DFT results

Crystal & Space group & Case & Method & Result \\
\hline
Rh$_3$YB$_2$ & P6/mmm & - & r2SCAN meta-GGA & formation energy from the elements -0.77 eV/atom \\
ZrGd$_2$O$_5$ & Cmcm & temperature: 300, mass of: Gd, mass: 55.9 & Boltzmann equation in r2SCAN, with Gd's mass set to 55.9 & mean relative phonon linewidth at 300 K (BTE, r2SCAN, one element's mass changed) 1.89 %; off-diagonal share of the phonon thermal conductivity at 300 K from r2SCAN Boltzmann transport with one atomic species assigned a different mass 5.21 %; four-phonon contribution to the total scattering rate of heat-carrying phonons at 300 K with one element's mass modified (BTE, r2SCAN) 6.8 %; κ-weighted median phonon MFP at 300 K with mass substitution on one element (Boltzmann transport, r2SCAN meta-GGA) 44.8 nm \\
Ti3Co4Ga & R-3m & - & r2SCAN meta-GGA & net spin moment 0.38 μB per atom \\
Ca2Cu3SbO6 & R-3c & - & HSE06 hybrid DFT & theoretical energy band gap 2.79 eV \\